Calculations on HfPd2Si2 (I4/mmm) with PBEsol yield a density of states within about 0.4 eV of the Fermi level of 0.470 states/eV per atom.
With AM05, we obtain for Hg at the Zn position in ordered Cd0.5Zn0.5Te (P-4m2) (1-in-8 replacement) a theoretical widest gap near the Fermi level of 0.664 eV and a theoretical gap between filled and empty levels of 0.664 eV.
With HSE12, we obtain for Al2In13Ga9Se24 (P3) (long dopant–dopant distance) (remark: doubtful: it includes the strain energy of another functional's geometry) an interaction energy of the pair (negative for attraction) of -0.076 eV.
With HSE12, we obtain for a (010)-oriented surface of Cs2In2As2O (C2/m) (10.8 Å thick film) an ionization potential of 4.24 eV.
Calculations on a 2D sheet of AlSiTe (R-3m) (1 layer thick) with r2SCAN+SOC yield an ionization potential of 5.06 eV.
Calculations on CaMgIn (P-62m) with PET-OMAD-S (machine-learned potential) yield a shear modulus (Hill average) of 16.30 GPa, a Young's modulus (Hill average) of 42.44 GPa, an elastic constant C11 of 56.07 GPa, an elastic constant C12 of 17.15 GPa, an elastic constant C13 of 33.44 GPa and an elastic constant C33 of 41.07 GPa.
With PET-OMat-S (machine-learned potential), we obtain for a (001)-oriented surface of Ti5Ru6Al (Immm) (19.3 Å thick film) a surface energy of 2.63 J/m2.
Calculations on a (10-10)-oriented surface of Y3PtAl3Ge2 (P-62m) (6.0 Å thick film) with LDA yield a work function of 2.98 eV.
Calculations on a neutral N monovacancy in CrZrCN (R3m) (28-site supercell) with HSE06 (remark: not the ground state) yield a density of states within about 0.4 eV of the Fermi level of 0.074 states/eV per atom, a spin polarisation near the Fermi level of -74.24 %, a net spin moment of the cell of 20 μB and a largest spin moment on one atom of 2.664 μB.
With r2SCAN, we obtain for a (110) film of Nb8Pt (about 14 Å thick, with Mo for the outermost Nb) a work function of 4.74 eV.
With optPBE-vdW, we obtain for substitutional Ga in hcp titanium (1-in-36 replacement) a substitution energy of -0.99 eV.
With HISS, we obtain for LiTbSe2 (R-3m) a magnetic moment of 1.50 μB/atom.
Calculations on Cs2PdTeSe (Pmc21) with PBEsol yield a bulk modulus of 25 GPa.
Calculations on a neutral Ir monovacancy (site 4 of 5) in ScHf3Ir12 (P4/mmm) (32-site supercell) with r2SCAN yield a density of states within about 0.4 eV of the Fermi level of 0.786 states/eV per atom.
Calculations on a neutral native Cu interstitial in La2AuCu2 (P4/mbm) (vs. pure elements, 30 atoms/cell) with r2SCAN+SOC (remark: doubtful: it includes the strain energy of another functional's geometry) yield a formation energy of 0.55 eV.
With r2SCAN, we obtain for a neutral Rb monovacancy (site 3 of 3) in ordered Rb1.5K0.5CuP (Pm) (32-site supercell) (remark: doubtful: the moment doesn't fit the electron count, so bands are partly filled on this k-mesh) a theoretical widest gap near the Fermi level of 1.347 eV and a theoretical gap between filled and empty levels of 0.000 eV.